Calculated properties

We ran r2SCAN on orthorhombic GeLaPt3 (Cmcm) and found that its colour CIELAB (L*) is 75, its colour CIELAB (a*) is 2, its colour CIELAB (b*) is 0.00 and its colour CIELAB (C*) is 2.
When monoclinic BiK2LaTe4 (P2/m) is calculated with r²SCAN+rVV10, the mean Bader basin volume (K) is 22.7 Å³, the mean Bader basin volume (La) is 23.7 Å³, the mean Bader basin volume (Bi) is 27.0 Å³ and the mean Bader basin volume (Te) is 50.9 Å³.